First-principles data

When Ca15 Ge8 O32 Si1 (P1) is calculated with DFT-r2SCAN, the decomposition energy (negative if stable) is 30 meV/atom.

We ran r2SCAN+U on Ba1 Mo1 O3 (P4/mmm) and found that its decomposition energy (negative if stable) is -51 meV/atom.

We ran DFT-r2SCAN on TaNbV16N18 (P-6m2) and found that its decomposition energy (negative if stable) is 25 meV/atom.

We ran DFT-r2SCAN on Mg1 O4 Ta2 (Pnnm) (remark: with spin-orbit coupling) and found that its decomposition energy (negative if stable) is 53 meV/atom.